First-principles data

According to r2SCAN+rVV10, C12H8N4NiO2 in P21/c has a net moment of 0.00 μB/atom.
At the r²SCAN level, TiAu3Al2 in P63/mmc shows a net moment of 0.00 μB/atom.
According to r²SCAN, Fe3Ni2Pt4 in C2/m has a net moment of 1.40 μB/atom.
At the r²SCAN level, Hf2VPd in P4/mmm shows a net moment of 0.00 μB/atom.
According to r2SCAN+U, Na5PuO5 in C2/m has a net moment of 0.00 μB/atom.
At the r²SCAN level, Ba2AgTeO6 in I4/m shows a net moment of 0.00 μB/atom.
According to r²SCAN, GdFeSb3 in Pbcm has a net moment of 0.00 μB/atom.
According to r²SCAN, U2PS in R-3m has a net moment of 1.33 μB/atom.
At the r2SCAN+U level, Fe3(PO4)4 in P21/c shows a net moment of 0.52 μB/atom.
According to r2SCAN+rVV10, Cs3Sb2 in C2/c has a net moment of 0.20 μB/atom.
At the r²SCAN level, ScZr4In5 in P4/mmm shows a net moment of 0.05 μB/atom.
According to r2SCAN+rVV10, K2Cu2Br5 in Ima2 has a net moment of 0.07 μB/atom.